- A-La2O3, Bi substitutional on La, net spin 1 μB at charge -1 and 0 μB at charge -2: HSE06 hybrid DFT (remark: one charge is never the lowest (negative U); the same atoms are lower as another defect) transition level above valence band (-1/-2) 3.69 eV, transition level below conduction band (-1/-2) 1.55 eV